| Crystal | Space group | System | Method | Remark | Result |
|---|---|---|---|---|---|
| perovskite CaTiO3 with 1 Zn substituting for Ti and 1 O vacancy per 8 formula units | - | most stable configuration found, fully relaxed, P1 symmetry, pseudocubic a ≤ b ≤ c | PBEsol on r2SCAN+rVV10 geometries | this method missed its lab check | ε_∞,aa 5.81; b-axis optical permittivity 5.68; optical dielectric constant along the c axis 5.82 |
| Ti2AlN | No. 194 | Mg diffusion by exchange with a vacancy, substitutional on the Al site, paired with V_Al | r²SCAN | - | magnetic moment of Mg in the lowest-energy state 0 μ_B; ΔV_rel (ground state) 5.1 Å³; nearest magnesium-titanium separation in the lowest-energy state 2.86 Å; nearest magnesium-aluminum separation in the lowest-energy state 2.97 Å |
| H_i in a-In-Sn-Zn-O (In:Sn:Zn = 4:1:1) | - | 150-atom supercell, sample 2 | HSE06 + transition-state theory with r2SCAN prefactors | a learned potential made the glass; the activation energy is too high, to judge by measurements on In-Ga-Zn oxides | lg(D / cm² s⁻¹) at 100 °C for q = +1 -16.7; lg(D / cm² s⁻¹) at 200 °C for q = +1 -13.4; lg(D / cm² s⁻¹) at 300 °C for q = +1 -11.3; lg(D / cm² s⁻¹) at 400 °C for q = +1 -9.9 |
| ZnSnO3 glass | - | reaction Zn-O + H2O → Zn-OH + H-O of one molecule with one Zn-O bond, at one 2.01 Å bond picked for a low transition state, with the attacked Zn bonded to 4 O, and the leaving O to 2 Sn and 1 Zn at angles of 98° and 132° to the bond, with the molecule beside it, before it reacts | r2SCAN+rVV10 | a learned potential made the glass; other bonds change too | distance of the departing oxygen atom from the attacked zinc atom 3.29 Å; Zn–O_mol distance at the attacked Zn 2.03 Å; separation between the incoming molecule's O and the transferred H 1.05 Å; internuclear distance r from the migrating H to the leaving-group O 1.41 Å |
| amorphous multicomponent oxide with In, Ga and Zn cations in a mole ratio of 1:4:1 | - | Ga atom (bonded to 5 O; 3.84 Å from the defect) at an O vacancy (charge 0; the missing O was bonded to 1 Ga and 2 Zn; nearest metals Zn at 1.5 Å, Ga at 1.7 Å, Zn at 1.9 Å, Ga at 3.2 Å and In at 3.6 Å) | r²SCAN | not checked against measurements; a learned potential made the glass; includes a lasting rearrangement of the glass; with the core hole its sign may differ | Ga 1s XPS binding energy shift (initial-state approximation) referenced to the mean of all Ga sites in the defect-free film 0.07 eV; initial-state ΔBE(Ga 1s) vs. the same atom without the defect 0.05 eV |
| SiH(NMe2)3 adsorbed on bare monoclinic HfO2(001) | - | undissociated, 0.95 molecules/nm² | r2SCAN+rVV10 | the surface is metastable, as it has a lower form; at best metastable, as a reacted form is lower in r2SCAN+rVV10; a bond of the surface opens | slab deformation energy 1.98 eV; E_def(adsorbate) 4.14 eV; interaction energy of adsorbate and substrate frozen in their adsorbed geometries -8.66 eV; nonlocal dispersion contribution to the adsorption energy -0.86 eV |
| the reaction MoO2Br2* + SiH3* → MoO2Br* + SiH3Br* on Mo/Si-terminated tetragonal MoSi2(110) | - | - | rev-vdW-DF2 | this method puts whole depositions too far uphill | reaction energy E_rxn, non-interacting separate adsorbates 0.17 eV |
| 4H-SiC(000-1) terminated by one H per top-layer C atom, after adsorption of 6.1 HCl nm⁻² | - | reaction HCl(g) → HCl(surface, split or whole), surface area of 0.98 nm² per cell | r2SCAN+rVV10 | this method missed its lab check on metals; a rebuilt layer, which a real surface needn't reach; on the hexagonally stacked one of this polytype's two terraces | mean reaction energy between zero coverage and this coverage -0.67 eV; mean energy of reaction for raising the coverage from 4.1 per nm² to this value -0.66 eV |
| amorphous indium-zinc oxide (1:1 In:Zn) | - | O atom (bonded to 2 In and 2 Zn at 1.96 to 2.33 Å), melt-quench model no. 7, without defects | LAK on r2SCAN geometries | such values missed their lab check; a learned potential made the glass | C_Q (e²qQ/h) of ¹⁷O 1.12 MHz |
| the reaction Al(CH3CH(CH2)CH3)3* → Al(CH3CH(CH2)CH3)2* + CH3CH(CH2)CH3* on Al/Ni-terminated NiAl(110) precovered with 1.8 CH3CH(CH2)CH3 per nm² | - | 1.64 nm² cell | rev-vdW-DF2 | this method missed its lab check on clean surfaces' barriers; the clean surface's value is doubtful | transition-state destabilization relative to the clean surface, both energies referenced to the gas (positive = less stable) -0.08 eV |
| clean Mo(211) | - | recoil ejection of Mo from the surface, outward normal kick of 9.333 eV, Mo site with 12 Mo-Mo bonds to the surface, 1.05 Å down from the uppermost atom, 0.97 nm² surface cell at 0 K, one trajectory | r2SCAN molecular dynamics | - | atomic-sphere magnetic moment of the Mo at t = 13.67 fs 0.00 μ_B; atomic-sphere magnetic moment of the Mo at t = 25.2 fs 0.00 μ_B; atomic-sphere magnetic moment of the Mo at t = 40.13 fs 1.47 μ_B; atomic-sphere magnetic moment of the Mo at t = 53.23 fs 2.14 μ_B; atomic-sphere magnetic moment of the Mo at t = 70.12 fs 3.18 μ_B; atomic-sphere magnetic moment of the Mo at t = 89.11 fs 3.82 μ_B |
| reaction Al(CH2CHCH2)(N(CH3)2)2* → Al(CH2CHCH2)(N(CH3)2)* + N(CH3)2* on Al-terminated Ni2Al3(10-11) | - | - | rev-vdW-DF2 | this method puts whole depositions too far uphill | reaction energy E_rxn, non-interacting separate adsorbates -0.62 eV |